Formula	Symmetry	Method	Volume per atom [Å^3/atom]
Ti$_{3}$Si$_{3}$N$_{8}$	R$\bar{3}$m, No. 166	PET-OMat-S+D3(BJ) (machine-learned potential)	9.6